YFe4Cu3O12 (Im-3, cubic), spins tetrahedral by AM05 => electronic DOS in a window of about ±0.4 eV centered on the Fermi energy 0.681 states/eV per atom, maximum local spin moment 1.573 μB
Sr6TaS8 (Fm-3m, cubic) by LAK => electronic DOS in a window of about ±0.4 eV centered on the Fermi energy 0.448 states/eV per atom